Simulation summary

Within PET-OMat-S (machine-learned potential), a (010)-oriented surface of Zr₂NiGe₂ in C2/m, No. 12 (7.9 Å thick film) is found to have a γ_surf of 1.91 J m-2. A (100)-oriented surface of TiPd₃ in I4/mmm, No. 139 (5.8 Å thick film) was studied in DFT (LDA) (remark: doubtful: it includes the strain energy of another functional's geometry), where its γ_surf equals 2.50 J m-2.